We ran PBEsol on substitutional vanadium on the Ti site in tetragonal Li2Ag2TiS4 in I-42m (substituted fraction x = 1/4) and found that its ΔE_sub is 2.00 eV.